Simulation summary

[r2SCAN] YSc4Ir5 [P4/mmm, No. 123], point defect Hf_{Sc} (8-fold site), 1 out of 16: substitution energy = 0.05 eV
[HSEsol] V4In2CN [P-3m1, No. 164]: density of states within about 0.4 eV of the Fermi level = 0.492 states/eV per atom
[vdW-DF3-opt2] Ni8Ga2Sb, film with its surfaces parallel to the (001) planes, about 11 Å thick, orientation given in the ordered crystal's axes, with platinum in place of the outermost nickel: work function = 5.16 eV
[HISS] PdCo2Ge2 [P4/mbm, No. 127]: theoretical band gap = 0.00 eV
[r2SCAN] Ag2Cu5Al5 [P3m1, No. 156], point defect Au_{Ag} (next to 9 Ag and 3 Cu), 1 out of 8: density of states within about 0.4 eV of the Fermi level = 0.298 states/eV per atom
[PBEsol] HoH2O2Cl [P21/m], (010) surface, 5.4 Å film: surface energy = 0.61 J/m2
[r2SCAN+D3(BJ)] ScBi4SbTe9 [Cm, No. 8]: lattice constant a = 21.06 Å, lattice constant b = 4.316 Å, lattice constant c = 14.49 Å
[r2SCAN-L] Ti2C [I41/amd, No. 141], point defect Au_{Ti}, 1 out of 16: density of states within about 0.4 eV of the Fermi level = 0.669 states/eV per atom
[HSE06] ordered Cd0.4Zn0.6S(1 0 0) surface [C2, No. 5], slab thickness = 17.6 Å: ionization potential = 6.28 eV
[HSE06] Ba2Cu4Zn5(0 0 1) surface [C2/m, No. 12], slab thickness = 12.4 Å: theoretical band gap = 0.00 eV
[MACE-MPA-0 (machine-learned potential)] Ta4CuGa [P4/mcc, No. 124], neutral point defect Ta_{Cu}, 24-atom supercell, referenced to the pure elements: formation energy = 1.38 eV
[HSE06] Tl2Cu2ZrS4 [C2/m, No. 12]: theoretical smallest direct gap = 1.199 eV
[r2SCAN+SOC] Nb2W2Mo [Fmm2, No. 42]: density of states within about 0.2 eV of the Fermi level = 0.536 states/eV per atom
[MS0] ordered Mg0.125Zn0.875O [C2, No. 5], neutral point defect V_{Zn} (site 4 of 4), 32-atom supercell, referenced to the pure elements (remark: doubtful: it includes the strain energy of another functional's geometry): formation energy = 5.58 eV
[rev-vdW-DF2] InGe6Te8 [R-3, No. 148], free-standing 2D crystal, thickness 1 layer: work function = 5.28 eV
[LDA] Mg3Y2Sc(1 1 0) surface [P4/mmm, No. 123], slab thickness = 7.8 Å: density of states within about 0.2 eV of the Fermi level = 1.353 states/eV per atom